First-principles data

Calculations on WMn$_8$Si$_{15}$O$_{40}$ [P$\bar{1}$] with r²SCAN+U yield an energy of formation of -2.73 eV per atom.
With r2SCAN, we obtain for In$_4$Ag$_{11}$Sm$_5$ [I4/m] an energy of formation of -0.38 eV per atom.
With r2SCAN, we obtain for Au$_2$Zr$_3$LiN [Fd$\bar{3}$m] an energy of formation of -0.94 eV per atom.
With r²SCAN+rVV10, we obtain for LaBaH$_2$OF [P4/nmm] an energy of formation of -2.40 eV per atom.
With r2SCAN, we obtain for CuAgSe [Cmcm] an energy of formation of -0.11 eV per atom.
Calculations on PdRuSbTe3 [Pm] with r²SCAN+rVV10 yield an energy of formation of -0.35 eV per atom.
Calculations on USiSe [I4/mmm] with r2SCAN yield an energy of formation of -1.00 eV per atom.
With r2SCAN, we obtain for BeCN$_2$ [Pnma] an energy of formation of -0.55 eV per atom.
With r²SCAN+rVV10, we obtain for cubic Rb$_3$Sb [Fm$\bar{3}$m] an energy of formation of -0.52 eV per atom.
Calculations on AlGaZn$_4$As$_2$Se$_4$ [P2] with r2SCAN yield an energy of formation of -0.71 eV per atom.
Calculations on Rh$_7$Mg$_4$As$_6$ [Im$\bar{3}$m] with revTPSS yield an energy of formation of -0.66 eV per atom.
With r2SCAN, we obtain for Cu$_2$Pd$_3$ [P4/mmm] an energy of formation of -0.09 eV per atom.